In2AlAsSb2 (space group I-4m2), neutral indium self-interstitial (In_i), 30-site supercell / HSE06 / calculated maximum gap around the Fermi energy 0.518 eV / calculated electronic gap between occupied and empty levels 0.000 eV
cubic antiperovskite Rb3AuO, neutral oxygen-site vacancy (V_O), 40-site supercell / HSE06 / calculated maximum gap around the Fermi energy 0.579 eV / total spin magnetic moment of the cell 0.000 μB / maximum atom-resolved spin moment 0.000 μB